Computed values

| formula | symmetry | method | E_mix (ref. ZnO and MnO, both F-43m) [meV atom⁻¹] | polycrystalline Poisson's ratio ν (Hill average) | longitudinal acoustic velocity (polycrystalline average) [km/s] | polycrystalline shear wave velocity [km/s] | Debye temperature ΘD from the average sound velocity [K] |
|---|---|---|---|---|---|---|---|
| Zn3MnO4 | P-43m | DFT (PBEsol) | -20.37 | 0.395 | 5.789 | 2.412 | 354.6 |